DFT results

We ran ωB97M-V//PBE0-D3(BJ) on the gas-phase reaction Mg(OiPr)2 → MgH(OiPr) + Me2CO (remark: not checked against measurements; the saddle lies below the separated products) and found that its one-step enthalpy of the transition state relative to the reactants at 298 K is 114.4 kJ mol⁻¹, its Δ‡G (one step, 298 K, 1 bar) is 114 kJ mol⁻¹, its Δ‡G (one step, 500 K, 1 bar) is 113 kJ mol⁻¹ and its Δ‡G (one step, 700 K, 1 bar) is 111 kJ mol⁻¹.

When dissolved Ni in titanium disilicide (Fddd, No. 70) (rich limits set by the pure elements or spontaneous vacancies, ignoring other compounds) is calculated with optB86b-vdW on r2SCAN geometries (remark: not checked against measurements), the Ti-rich equilibrium activation enthalpy of interstitial diffusion, with its most stable site as the zero of energy is 1.99 eV and the Si-rich equilibrium activation enthalpy of interstitial diffusion, with its most stable site as the zero of energy is 1.83 eV.

When AlCpCl adsorbed on Al/Co-terminated CoAl(110) is calculated with rev-vdW-DF2 (remark: this method missed its lab check), the ΔE_form (ref. Al(s), CH4(g), HCl(g), H2(g)) is 1.84 eV.

We ran r2SCAN ΔSCF on r2SCAN+rVV10 geometries on a surface Zr atom (bonded to 6 O, and to S of the adsorbate; 1.6 Å below the adsorbate-free surface's top heavy atom) beside intact adsorbed EtSH on hydroxylated monoclinic ZrO2(-111), with 4.5 bridging OH per nm² (coverage 0.75 per nm²) (remark: its lab check passed, but had no case like this; its calibration, in a metal, may not carry over; at best metastable, as a reacted form is lower; less sure for a transition metal in a compound) and found that its Zr 3d5/2 core ionization energy (relative to the vacuum level of the surface with no adsorbate, calibrated using one experimental peak) is 185.84 eV.

We ran DFT (PBEsol) on the step along [011] on the Al-ended (100) surface of RuAl (Pm-3m) (unreconstructed, one layer high, from the vicinal (5 -1 1) surface with terraces 10.5 Å wide, third lowest-energy edge termination in PBEsol at midway chemical potentials, whose least coordinated atom is Al with 7 neighbours, with 1 fewer Al atom per period than the crystal and its terraces would have, for the Al atom with 7 neighbours within 3.09 Å) and found that its outward relaxation perpendicular to the vicinal surface relative to the bulk-terminated position is -0.14 angstrom and its mean signed deviation of bond lengths from their bulk values is -3.1 %.

We ran a collision-limit estimate on ωB97M-V//PBE0-D3(BJ) on the gas-phase reaction BMe2(OiPr) → BMe2 + OiPr (remark: not checked against measurements) and found that its log10 of the upper-bound first-order rate constant (s⁻¹) in the high-pressure limit at 200 °C is -43.9, its log10 of the upper-bound first-order rate constant (s⁻¹) in the high-pressure limit at 300 °C is -32.7 and its log10 of the upper-bound first-order rate constant (s⁻¹) in the high-pressure limit at 400 °C is -24.9.

When CrBr → Cr + Br (gas phase) is calculated with r2SCAN-D4//ωB97X-D3(BJ) (remark: not checked against measurements; includes a large, rough spin-orbit shift), the BDE at 0 K is 3.28 eV.

We ran r2SCAN+rVV10//rev-vdW-DF2 on the reaction Ta(N(CH3)2)3(NH2)* → Ta(HN(CH3)2)(N(CH3)2)2(NH)* on N-terminated ε-TaN(10-11) (remark: the same calculation in rev-vdW-DF2 missed its lab check) and found that its Ea from the adsorbed reactant is 1.95 eV.